Calculated properties

DFT (PBE) gives the (11-20) surface of AlYO3 in P3m1 (9.9 Å film) an electron affinity of 2.50 eV.
DFT (PBEsol) gives the Ga₃PAsSb (112̄0) surface in P3m1, trigonal (thickness t = 6.1 Å) an electron affinity of 4.85 eV.
DFT (PBEsol) predicts that the Al₂Ga₂InSb₅ (112̄0) surface in R3m, rhombohedral (thickness t = 8.8 Å) has an electron affinity of 4.07 eV.
PBE+D3(BJ) gives a sheet of CdHgCl4 in C2/m (2 layers) an electron affinity of 5.07 eV.
PBE+D3(BJ) predicts that an atomically thin sheet of BiSbTe₃ in C2/m, monoclinic (number of layers: 2) has an electron affinity of 4.35 eV.
DFT (PBEsol) gives the Cd₃SeTe₂ (010) surface in Imm2, orthorhombic (thickness t = 6.7 Å) an electron affinity of 3.91 eV.
In the lab, ZrO2 (phase not stated) shows an electron affinity of 2.5 eV. DFT (PBEsol) predicts that the (001) surface of rutile-type ZrO2 in P42/mnm (4.8 Å film) has an electron affinity of 2.16 eV.
DFT (PBE) predicts that a sheet of ZrTiSn2S8 has an electron affinity of 6.34 eV.
r2SCAN+rVV10 gives an atomically thin sheet of MnPS₃ in C2/m, monoclinic (1L nanosheet) (remark: not the ground state) an electron affinity of 4.86 eV.
revPBE predicts that the c-BP (110) surface (thickness t = 9.6 Å) has an electron affinity of 4.89 eV.
PBE+D4 gives an atomically thin sheet of In₆TeSe₂S₃ in Cm, monoclinic (number of layers: 2) (remark: doubtful) an electron affinity of 4.92 eV.
In experiments on SiO2 (amorphous), the electron affinity is 0.9 eV (298 K). HSE06@PBE gives the α-cristobalite SiO₂ (001) surface in P4₁2₁2, tetragonal (thickness t = 7.1 Å) an electron affinity of 4.19 eV.
r2SCAN meta-GGA gives a sheet of Sb2SeTe2 (remark: doubtful) an electron affinity of 4.60 eV.
Measurements on SnS (Pnma) find an electron affinity of 3.65 eV (single crystal, 300 K, XPS and IPES). DFT (PBEsol) predicts that the (110) surface of SnS in Pnma (7.5 Å film) has an electron affinity of 4.14 eV.
DFT (PBE) predicts that a (110) surface slab of GaN (≈8 Å thick, Ga → Al substitution at the outermost Ga sites) has an electron affinity of 3.89 eV.
DFT (PBE) predicts that the PbCsBr₃ (100) surface in I4/mcm, tetragonal (thickness t = 15.9 Å) has an electron affinity of 3.31 eV.